Calculated properties

Crystal  Case  Method  Remark  Result
the reaction MoO2Cl* → MoO2* + Cl* on Si-terminated tetragonal MoSi2(112)  -  harmonic transition-state theory on r2SCAN+rVV10//rev-vdW-DF2  the same calculation in rev-vdW-DF2 missed its lab check on barriers; the surface itself rearranges  log10(kf/s⁻¹) at 200 °C 8.0; log10(kf/s⁻¹) at 300 °C 8.8; log10(kf/s⁻¹) at 400 °C 9.3; log10 of the reverse reaction rate per site in s⁻¹ at unit coverages and 300 °C 5.0
reaction Ru(hfac)2(CO)2* → Ru(CF3C(O)CC(CF3)O)(hfac)(CO)2* + H* on Ru(0001)  hfac: hexafluoroacetylacetonate  harmonic transition-state theory on RPBE//rev-vdW-DF2  the reactant is unbound in this method, so this means little  log10(kf/s⁻¹) at 200 °C 1.7; log10(kf/s⁻¹) at 300 °C 3.8; log10(kf/s⁻¹) at 400 °C 5.2
splitting of adsorbed NH₂NH into adsorbed NHNH and one hydrogen adatom on the nitrogen-terminated (10-11) plane of epsilon-phase TaN  -  harmonic transition-state theory on optB88-vdW//rev-vdW-DF2  the same calculation in rev-vdW-DF2 missed its lab check on barriers  log10(kf/s⁻¹) at 200 °C 8.5; log10(kf/s⁻¹) at 300 °C 9.3; log10(kf/s⁻¹) at 400 °C 9.8; log10 of the reverse reaction rate per site in s⁻¹ at unit coverages and 300 °C -5.9
surface reaction Al(CH₃)₂BrCl(ads) + TaBr₄(ads) → Ta(CH₃)Br₄(ads) + Al(CH₃)BrCl(ads) on Al-terminated Al₃Ta(110)  -  harmonic transition-state theory on r2SCAN+rVV10//rev-vdW-DF2  the same calculation in rev-vdW-DF2 missed its lab check on barriers; only an estimate, as no saddle converged  log10 k_fwd (s⁻¹ per site, unit coverages) at 200 °C -8.2; log10 k_fwd (s⁻¹ per site, unit coverages) at 300 °C -4.6; log10 k_fwd (s⁻¹ per site, unit coverages) at 400 °C -2.2; log10 of the reverse reaction rate per site in s⁻¹ at unit coverages and 300 °C -1.9
reaction Mo(Cp)* → Mo* + (Cp)* on Si-terminated Mo3Si(110)  -  harmonic transition-state theory on optB88-vdW//rev-vdW-DF2  the same calculation in rev-vdW-DF2 missed its lab check on barriers  log10(kf/s⁻¹) at 200 °C -12.9; log10(kf/s⁻¹) at 300 °C -8.4; log10(kf/s⁻¹) at 400 °C -5.2; log10 of the reverse reaction rate per site in s⁻¹ at unit coverages and 300 °C 9.5
loss of one H atom from adsorbed CH₃NHC to the Ni(111) surface, leaving CH₃NC* and H*  -  harmonic transition-state theory on RPBE//rev-vdW-DF2  -  log10(kf/s⁻¹) at 200 °C -1.2; log10(kf/s⁻¹) at 300 °C 1.2; log10(kf/s⁻¹) at 400 °C 2.9; log10 of the reverse reaction rate per site in s⁻¹ at unit coverages and 300 °C -0.1
splitting of surface-bound Al(N(CH₃)₂)I into adsorbed Al(N(CH₃)₂) and one iodine adatom on an Al₃Ti(110) slab terminated by aluminum  -  harmonic transition-state theory on optB88-vdW//rev-vdW-DF2  the same calculation in rev-vdW-DF2 missed its lab check on barriers  log10(kf/s⁻¹) at 200 °C 1.8; log10(kf/s⁻¹) at 300 °C 3.6; log10(kf/s⁻¹) at 400 °C 5.0; log10 of the reverse reaction rate per site in s⁻¹ at unit coverages and 300 °C 10.3
SiI₃OCH₃* → SiI₂OCH₃* + I* on the Si-terminated TaSi₂(10-12) surface  -  harmonic transition-state theory on RPBE//rev-vdW-DF2  the reactant is unbound in this method, so this means little  log10(kf/s⁻¹) at 200 °C 9.5; log10(kf/s⁻¹) at 300 °C 10.1; log10(kf/s⁻¹) at 400 °C 10.5
cyclo[C(CCH₃)CCHCHCH]* + * → cyclo[C(CCH₃)CCCHCH]* + H* on NiSi(111) (Ni/Si-terminated)  -  harmonic transition-state theory on rev-vdW-DF2  this method missed its lab check on barriers  log10(kf/s⁻¹) at 200 °C 6.3; log10(kf/s⁻¹) at 300 °C 7.5; log10(kf/s⁻¹) at 400 °C 8.3; log10 of the reverse reaction rate per site in s⁻¹ at unit coverages and 300 °C 2.3
the reaction Al(CH2CHCH2)I* → Al(CH2CHCH2)* + I* on Al/Co-terminated CoAl(110)  -  harmonic transition-state theory on RPBE//rev-vdW-DF2  -  log10(kf/s⁻¹) at 200 °C 11.0; log10(kf/s⁻¹) at 300 °C 11.2; log10(kf/s⁻¹) at 400 °C 11.3; log10 of the reverse reaction rate per site in s⁻¹ at unit coverages and 300 °C 7.9
the reaction SiF2I2* → SiFI2* + F* on Si-terminated C54-TiSi2(111)  -  harmonic transition-state theory on r2SCAN+rVV10//rev-vdW-DF2  the same calculation in rev-vdW-DF2 missed its lab check on barriers; a lower path, on which other bonds change too, may exist; only an estimate, as no saddle converged  log10(kf/s⁻¹) at 200 °C 3.0; log10(kf/s⁻¹) at 300 °C 4.8; log10(kf/s⁻¹) at 400 °C 6.1; log10 of the reverse reaction rate per site in s⁻¹ at unit coverages and 300 °C 0.5; common logarithm of the reaction probability per molecule striking the surface from the gas at 300 °C -8.5
loss of one H atom from adsorbed CH₃N(CH₂)NH₂ to the Rh(111) surface, leaving CH₃N(CH)NH₂* and H*  -  harmonic transition-state theory on optB88-vdW//rev-vdW-DF2  the same calculation in rev-vdW-DF2 missed its lab check on barriers  log10(kf/s⁻¹) at 200 °C 6.9; log10(kf/s⁻¹) at 300 °C 8.0; log10(kf/s⁻¹) at 400 °C 8.8; log10 of the reverse reaction rate per site in s⁻¹ at unit coverages and 300 °C 7.0
the reaction CH2NCHC(CH2)O* → CH2C(O)CHNCH* + H* on Cu(111)  -  harmonic transition-state theory on RPBE//rev-vdW-DF2  -  log10(kf/s⁻¹) at 200 °C 0.9; log10(kf/s⁻¹) at 300 °C 3.1; log10(kf/s⁻¹) at 400 °C 4.7; log10 of the reverse reaction rate per site in s⁻¹ at unit coverages and 300 °C 8.1
reaction Ni(tmeda)Cl2* + SiI3* → Ni(tmeda)Cl* + SiClI3* on Ni-terminated δ-Ni2Si(100) (axes b < a < c)  tmeda: tetramethylethylenediamine  harmonic transition-state theory on optB88-vdW//rev-vdW-DF2  the same calculation in rev-vdW-DF2 missed its lab check on barriers; close to its periodic image, so may depend on the cell's size; only an estimate, as no saddle converged; further bonds break past the saddle  log10 k_fwd (s⁻¹ per site, unit coverages) at 200 °C 5.2; log10 k_fwd (s⁻¹ per site, unit coverages) at 300 °C 6.7; log10 k_fwd (s⁻¹ per site, unit coverages) at 400 °C 7.7; log10 of the reverse reaction rate per site in s⁻¹ at unit coverages and 300 °C 7.4
step Co(CH₃CH(CH₂)NC(CH₃)NCH(CH₃)CH₃)* → Co* + CH₃CH(CH₂)NC(CH₃)NCH(CH₃)CH₃* on the (100) face of CoSi, Co/Si-terminated  -  harmonic transition-state theory on RPBE//rev-vdW-DF2  DFT didn't follow the whole path  log10(kf/s⁻¹) at 200 °C 0.9; log10(kf/s⁻¹) at 300 °C 2.9; log10(kf/s⁻¹) at 400 °C 4.3; log10 of the reverse reaction rate per site in s⁻¹ at unit coverages and 300 °C 5.5
dissociation of adsorbed CCN into adsorbed C2 and N on the Al/Sc-terminated Al₃Sc(111) surface  -  harmonic transition-state theory on r2SCAN+rVV10//rev-vdW-DF2  the same calculation in rev-vdW-DF2 missed its lab check on barriers; the surface itself rearranges  log10(kf/s⁻¹) at 200 °C 2.9; log10(kf/s⁻¹) at 300 °C 4.7; log10(kf/s⁻¹) at 400 °C 6.0; log10 of the reverse reaction rate per site in s⁻¹ at unit coverages and 300 °C 1.0